Calculated properties

r2SCAN+U run on Cu3CoO6 (Cmmm) finished: Im ε_inter at ħω = 0.5 eV = 8.0, Im ε_inter at ħω = 0.75 eV = 8.7, Im ε_inter at ħω = 1 eV = 11, Im ε_inter at ħω = 1.25 eV = 15, Im ε_inter at ħω = 1.5 eV = 16, Im ε_inter at ħω = 2 eV = 15
r²SCAN run on trigonal Hf3N2 (P-3m1, no. 164) finished: Im ε_inter at ħω = 0.5 eV = 31, Im ε_inter at ħω = 0.75 eV = 28, Im ε_inter at ħω = 1 eV = 37, Im ε_inter at ħω = 1.25 eV = 27, Im ε_inter at ħω = 1.5 eV = 22, Im ε_inter at ħω = 2 eV = 16
r2SCAN+rVV10 run on cubic Ho4Sb3 (I-43d, no. 220) finished: Im ε_inter at ħω = 0.5 eV = 87, Im ε_inter at ħω = 0.75 eV = 15, Im ε_inter at ħω = 1 eV = 11, Im ε_inter at ħω = 1.25 eV = 18, Im ε_inter at ħω = 1.5 eV = 15, Im ε_inter at ħω = 2 eV = 11
r²SCAN run on orthorhombic Pt3Rh2Nb3 (Pmmm, no. 47) finished: Im ε_inter at ħω = 3 eV = 24, Im ε_inter at ħω = 5 eV = 11
r²SCAN run on BaGa2Ge2 (Cmcm) finished: Im ε_inter at ħω = 0.5 eV = 15, Im ε_inter at ħω = 0.75 eV = 11, Im ε_inter at ħω = 1 eV = 11, Im ε_inter at ħω = 1.25 eV = 13, Im ε_inter at ħω = 1.5 eV = 20, Im ε_inter at ħω = 2 eV = 31
r²SCAN run on hexagonal LaSr2Ge6 (P6/mmm, no. 191) finished: Im ε_inter at ħω = 0.5 eV = 43, Im ε_inter at ħω = 0.75 eV = 49, Im ε_inter at ħω = 1 eV = 46, Im ε_inter at ħω = 1.25 eV = 28, Im ε_inter at ħω = 1.5 eV = 18, Im ε_inter at ħω = 2 eV = 21
r²SCAN run on orthorhombic BiAg5Mg6 (Immm, no. 71) finished: Im ε_inter at ħω = 3 eV = 7.4, Im ε_inter at ħω = 5 eV = 2.5
r²SCAN run on orthorhombic GaCa2Ge (Amm2, no. 38) finished: Im ε_inter at ħω = 3 eV = 13, Im ε_inter at ħω = 5 eV = 6.2
r²SCAN run on cubic SnLu3C (Pm-3m, no. 221) finished: Im ε_inter at ħω = 0.5 eV = 0.59, Im ε_inter at ħω = 0.75 eV = 3.1, Im ε_inter at ħω = 1 eV = 7.0, Im ε_inter at ħω = 1.25 eV = 15, Im ε_inter at ħω = 1.5 eV = 15, Im ε_inter at ħω = 2 eV = 15
r²SCAN run on tetragonal SnGa3Pd4La2 (P-4m2, no. 115) finished: Im ε_inter at ħω = 0.5 eV = 74, Im ε_inter at ħω = 0.75 eV = 62, Im ε_inter at ħω = 1 eV = 43, Im ε_inter at ħω = 1.25 eV = 29, Im ε_inter at ħω = 1.5 eV = 19, Im ε_inter at ħω = 2 eV = 12
r²SCAN run on tetragonal In2PdRh (P4/mmm, no. 123) finished: Im ε_inter at ħω = 0.5 eV = 44, Im ε_inter at ħω = 0.75 eV = 27, Im ε_inter at ħω = 1 eV = 12, Im ε_inter at ħω = 1.25 eV = 8.2, Im ε_inter at ħω = 1.5 eV = 7.7, Im ε_inter at ħω = 2 eV = 8.7
r2SCAN+rVV10 run on rhombohedral Ta2CSb2 (R-3m, no. 166) finished: Im ε_inter at ħω = 3 eV = 18, Im ε_inter at ħω = 5 eV = 8.5
r²SCAN run on Ti6IrSe2 (P-62m) finished: Im ε_inter at ħω = 3 eV = 17, Im ε_inter at ħω = 5 eV = 7.5
r²SCAN run on tetragonal Co2PrB2 (I4/mmm, no. 139) finished: Im ε_inter at ħω = 3 eV = 8.6, Im ε_inter at ħω = 5 eV = 7.0
r²SCAN run on monoclinic Zn2Pd3La2 (C2/m, no. 12) finished: Im ε_inter at ħω = 3 eV = 13, Im ε_inter at ħω = 5 eV = 6.8
r2SCAN+rVV10 run on Ba4PI3 (Cmmm) finished: Im ε_inter at ħω = 3 eV = 2.3, Im ε_inter at ħω = 5 eV = 3.0
r²SCAN run on tetragonal Zn2AgLa3 (P4/mmm, no. 123) finished: Im ε_inter at ħω = 0.5 eV = 62, Im ε_inter at ħω = 0.75 eV = 47, Im ε_inter at ħω = 1 eV = 32, Im ε_inter at ħω = 1.25 eV = 30, Im ε_inter at ħω = 1.5 eV = 27, Im ε_inter at ħω = 2 eV = 17
r²SCAN run on orthorhombic Ag2Mg9La3 (Immm, no. 71) finished: Im ε_inter at ħω = 0.5 eV = 106, Im ε_inter at ħω = 0.75 eV = 68, Im ε_inter at ħω = 1 eV = 44, Im ε_inter at ħω = 1.25 eV = 29, Im ε_inter at ħω = 1.5 eV = 21, Im ε_inter at ħω = 2 eV = 15
r²SCAN run on orthorhombic Sn3Ru2Sr (Cmcm, no. 63) finished: Im ε_inter at ħω = 0.5 eV = 51, Im ε_inter at ħω = 0.75 eV = 40, Im ε_inter at ħω = 1 eV = 25, Im ε_inter at ħω = 1.25 eV = 18, Im ε_inter at ħω = 1.5 eV = 16, Im ε_inter at ħω = 2 eV = 11
r²SCAN run on tetragonal Mg3La2Ba (P4/mmm, no. 123) finished: Im ε_inter at ħω = 3 eV = 8.4, Im ε_inter at ħω = 5 eV = 4.1
r²SCAN run on monoclinic Pd8SbAs2 (C2/m, no. 12) finished: Im ε_inter at ħω = 0.5 eV = 60, Im ε_inter at ħω = 0.75 eV = 48, Im ε_inter at ħω = 1 eV = 37, Im ε_inter at ħω = 1.25 eV = 28, Im ε_inter at ħω = 1.5 eV = 26, Im ε_inter at ħω = 2 eV = 16
r2SCAN+rVV10 run on rhombohedral TaSeS (R3m, no. 160) finished: Im ε_inter at ħω = 3 eV = 5.8, Im ε_inter at ħω = 5 eV = 9.7
r²SCAN run on tetragonal Rh2NbTi (P4/mmm, no. 123) finished: Im ε_inter at ħω = 3 eV = 23, Im ε_inter at ħω = 5 eV = 14
r²SCAN run on monoclinic InMg11La (C2/m, no. 12) finished: Im ε_inter at ħω = 3 eV = 8.1, Im ε_inter at ħω = 5 eV = 1.6
r²SCAN run on orthorhombic Sn2Ba3Ge2 (Immm, no. 71) finished: Im ε_inter at ħω = 3 eV = 11, Im ε_inter at ħω = 5 eV = 6.3
r²SCAN run on TiCr3Ge2C2 (P3m1) finished: Im ε_inter at ħω = 0.5 eV = 47, Im ε_inter at ħω = 0.75 eV = 33, Im ε_inter at ħω = 1 eV = 33, Im ε_inter at ħω = 1.25 eV = 27, Im ε_inter at ħω = 1.5 eV = 24, Im ε_inter at ħω = 2 eV = 20
r²SCAN run on tetragonal Al3Ga4InBa2 (P-4m2, no. 115) finished: Im ε_inter at ħω = 0.5 eV = 36, Im ε_inter at ħω = 0.75 eV = 28, Im ε_inter at ħω = 1 eV = 20, Im ε_inter at ħω = 1.25 eV = 21, Im ε_inter at ħω = 1.5 eV = 26, Im ε_inter at ħω = 2 eV = 30
r²SCAN run on trigonal Hf2YN3 (P-3m1, no. 164) finished: Im ε_inter at ħω = 0.5 eV = 58, Im ε_inter at ħω = 0.75 eV = 13, Im ε_inter at ħω = 1 eV = 4.9, Im ε_inter at ħω = 1.25 eV = 2.5, Im ε_inter at ħω = 1.5 eV = 1.4, Im ε_inter at ħω = 2 eV = 0.69
r²SCAN run on hexagonal Pd3Zr7 (P6_3mc, no. 186) finished: Im ε_inter at ħω = 0.5 eV = 100, Im ε_inter at ħω = 0.75 eV = 73, Im ε_inter at ħω = 1 eV = 46, Im ε_inter at ħω = 1.25 eV = 40, Im ε_inter at ħω = 1.5 eV = 31, Im ε_inter at ħω = 2 eV = 21
r²SCAN run on tetragonal Ir2TaHfCa (I-4m2, no. 119) finished: Im ε_inter at ħω = 0.5 eV = 51, Im ε_inter at ħω = 0.75 eV = 38, Im ε_inter at ħω = 1 eV = 30, Im ε_inter at ħω = 1.25 eV = 15, Im ε_inter at ħω = 1.5 eV = 14, Im ε_inter at ħω = 2 eV = 13
r²SCAN run on orthorhombic AlGaAuZr (Pmmm, no. 47) finished: Im ε_inter at ħω = 3 eV = 17, Im ε_inter at ħω = 5 eV = 12
r²SCAN run on orthorhombic GaZn5Mg6 (Cmmm, no. 65) finished: Im ε_inter at ħω = 3 eV = 9.6, Im ε_inter at ħω = 5 eV = 1.4